Calculated properties

compound, system, method, remark, "ΔBE(C 1s) vs. C bonded to 3 H and N in CpZr(NMe2)3(g), after adding the work function Φ of the adsorbate-free surface [eV]", "initial-state part of the C 1s shift (relative to C bonded to 3 H and N in gaseous ZrCp(NMe2)3, after adding the adsorbate-free surface's work function) [eV]", "final-state (screening) part of the C 1s shift (relative to C bonded to 3 H and N in gaseous ZrCp(NMe2)3, after adding the adsorbate-free surface's work function) [eV]"
bare Rh(111), "C atom (bonded to 3 H and N; one of 6 alike) of intact adsorbed ZrCp(NMe2)3, coverage 1.01 per nm²", r2SCAN ΔSCF on r2SCAN+rVV10 geometries, not checked against measurements, -0.29, 2.16, -2.45